Calculated properties

CrPSe4, ultrathin sheet / MS2 / magnetization M 0.50 μB per atom